Calculated properties

compound & space group & functional & remark & formation enthalpy [eV per atom] & lab value \\
\hline
cubic AuIn & Pm$\bar{3}$m, No. 221 & PBEsol & - & -0.1 & AuIn (phase not stated): formation enthalpy -10.8 kcal/mol, or -0.234 eV/atom (298.15 K) \\
orthorhombic CaZrGe$_{2}$Si$_{2}$ & Imm2, No. 44 & PBE & - & -0.3 & - \\
trigonal Zr$_{8}$Mo$_{4}$CN$_{3}$ & P$\bar{3}$m1, No. 164 & PBE & doubtful: it includes the strain energy of another functional's geometry & -0.6 & - \\
rhombohedral LiCuHBr & R3m, No. 160 & PET-MAD-S 1.6 (machine-learned potential) & - & -0.5 & - \\
tetragonal MgGd$_{2}$Ni$_{2}$ & P4/mbm, No. 127 & PBE+U & - & -0.3 & - \\
CoNiGe4 & R-3m & LDA & - & -0.3 & - \\
orthorhombic Sc$_{2}$ZrAs$_{2}$Se$_{2}$ & Pmmm, No. 47 & PET-OMAD-S (machine-learned potential) & - & -1.3 & - \\
MoSO6 & Pmn21 & PBE & doubtful: it includes the strain energy of another functional's geometry & -1.2 & - \\
trigonal WMoSSe$_{3}$ & P3m1, No. 156 & PBE & doubtful: it includes the strain energy of another functional's geometry & -0.7 & - \\
rhombohedral CdHg$_{4}$SeTe$_{4}$ & R$\bar{3}$m, No. 166 & r²SCAN+D3(BJ) & doubtful: it includes the strain energy of another functional's geometry & -0.1 & - \\
MnFeCoNi5 & Pmm2 & PBEsol & - & -0.1 & - \\
monoclinic Nb$_{4}$VCr$_{2}$N$_{7}$ & C2/m, No. 12 & PBEsol & doubtful & -1.0 & - \\